DFT results

Formula & Functional & Nearest-neighbour C_ads–Rh_surf distance [Å] & Intra-adsorbate C–H bond length [Å] & Intra-adsorbate C–C bond length [Å] & Maximum C–F bond distance in the adsorbate [Å] \\
\hline
CHCF$_2$/Rh(100) adsorption system & rev-vdW-DF2 & 2.03 & 1.11 & 1.48 & 1.43 \\